crystal & case & method & remark & Rh 3d5/2 BE (vs. EF, one-point calibration to experiment) [eV] & Rh 3d5/2 relative binding energy (substrate line set to zero) [eV] \\
\hline
clean Rh(111) & surface Rh atom (bonded to 9 Rh, and to Cl of the adsorbate; 0.1 Å above the adsorbate-free surface's top heavy atom; one of 7 alike) beside the adsorbed product of the step WCl4* → WCl3* + Cl* (earlier: WCl5 dissociates at its bond to Cl), adsorbate coverage of 1.01 per nm² & RPBE ΔSCF on r²SCAN+rVV10 geometries & its lab check passed, but had no case like this; the product may have lower forms & 306.90 & -0.32 \\